Simulation summary

When bilayer Cu3Te2O6Br2 is calculated with r²SCAN+rVV10, the reversible work of separation per unit interface area is 0.267 J/m², the interlayer shear force constant per unit area is 18.1 GPa/nm and the vertical separation Δz from the lower layer's top atom to the upper layer's bottom atom is 2.16 Å.
When Fm-3m BaF2(110) on Fd-3m Si(110), fit 4 is calculated with r²SCAN+rVV10, the work of separation (WoS) is 0.537 J/m², the shortest interatomic distance across the interface is 1.68 Å and the dipole potential step across the interface is -1.81 eV.
We ran r²SCAN+rVV10 on ZrB12 (111) on top of Au (111) and found that its work of separation (WoS) is 2.85 J/m², its shortest interatomic distance across the interface is 2.16 Å and its contact potential difference Φ(film) − Φ(substrate) is 0.160 eV.
We ran r²SCAN+rVV10 on KPrTe2 (10-14) on top of GaAs (110) and found that its work of separation (WoS) is 0.342 J/m², its shortest interatomic distance across the interface is 2.64 Å and its dipole potential step across the interface is -0.715 eV.
We ran r²SCAN+rVV10 on Sm (0001) on top of TiAl3 (112) and found that its work of separation (WoS) is 2.49 J/m², its shortest interatomic distance across the interface is 2.86 Å and its contact potential difference Φ(film) − Φ(substrate) is -0.899 eV.
We ran r²SCAN+rVV10 on I4/mmm CsAuCl3(112) on Pnma GeS(001) and found that its work of separation (WoS) is 0.190 J/m², its shortest interatomic distance across the interface is 3.19 Å and its dipole potential step across the interface is 0.648 eV.
When NaCl (100) on top of NdOBr (001) is calculated with r²SCAN+rVV10, the work of separation (WoS) is 0.332 J/m², the shortest interatomic distance across the interface is 2.91 Å and the dipole potential step across the interface is -0.342 eV.
When Cu2HgSiTe4 (001) on top of PtAs2 (100) is calculated with r²SCAN+rVV10, the work of separation (WoS) is 0.943 J/m², the shortest interatomic distance across the interface is 2.33 Å and the dipole potential step across the interface is -1.03 eV.
When Pt (111) on top of RbYS2 (10-14) is calculated with r²SCAN+rVV10 (remark: this method failed a lab check: work of separation), the work of separation (WoS) is 1.38 J/m².
When SnWO4 (010) on top of Se (10-10), fit 2 is calculated with r²SCAN+rVV10, the work of separation (WoS) is 0.249 J/m², the shortest interatomic distance across the interface is 3.19 Å and the dipole potential step across the interface is 0.0953 eV.
We ran r²SCAN+rVV10 on P4/mmm TiAl(101) on P3121 GaPO4(10-10), fit 3 (remark: this method failed a lab check: work of separation) and found that its work of separation (WoS) is 1.33 J/m².
We ran r²SCAN+rVV10 on MgAu (100) on top of MgIn2S4 (100) (remark: this method failed a lab check: work of separation) and found that its work of separation (WoS) is 1.42 J/m².